triclinic K4CuSi2O7 [P-1] | HSE06 | calculated band gap 3.84 eV
orthorhombic Ba3AlSb3 [Cmce] | HSE06 | calculated band gap 0.98 eV